Simulation summary

rhombohedral AcSe2Tl (R-3m) was studied in DFT-PBEsol (remark: without LO-TO splitting), where its ω_max(Γ) equals 138 1/cm.
Within PET-OMat-S (machine-learned potential), orthorhombic H3MgNi2 (Cmce) (remark: without LO-TO splitting) is found to have an ω_max(Γ) of 1713 1/cm.
orthorhombic Ag4AuIn (Cmmm) was studied in DFT-PBEsol (remark: without LO-TO splitting), where its ω_max(Γ) equals 161 1/cm.
monoclinic Au5Sc (C2/m) was studied in DFT-PBEsol (remark: without LO-TO splitting), where its ω_max(Γ) equals 212 1/cm.
Within PET-MAD-S 1.6 (machine-learned potential), hexagonal PdTe2Zr6 (P-62m) (remark: without LO-TO splitting) is found to have an ω_max(Γ) of 217 1/cm.
Within EAM (force field), orthorhombic CoMo5Ta6 (Immm) (remark: without LO-TO splitting) is found to have an ω_max(Γ) of 236 1/cm.
Within PET-MAD-S 1.6 (machine-learned potential), hexagonal TaZn3 (P6_3/mmc) (remark: without LO-TO splitting) is found to have an ω_max(Γ) of 230 1/cm.
orthorhombic InKSe (Cmcm) was studied in DFT-PBEsol (remark: without LO-TO splitting), where its ω_max(Γ) equals 187 1/cm.
tetragonal CoFe3Ni (P4mm) was studied in DFT-PBEsol (remark: without LO-TO splitting), where its ω_max(Γ) equals 325 1/cm.
tetragonal AgBaNaSe4Sn (I-4) was studied in PET-MAD-S 1.6 (machine-learned potential) (remark: without LO-TO splitting), where its ω_max(Γ) equals 229 1/cm.
Within PET-OMat-S (machine-learned potential), monoclinic CuS2Se3Y6 (C2/m) (remark: without LO-TO splitting) is found to have an ω_max(Γ) of 260 1/cm.
rhombohedral CoNi2Pd (R3m) was studied in PET-OMat-S (machine-learned potential) (remark: without LO-TO splitting), where its ω_max(Γ) equals 295 1/cm.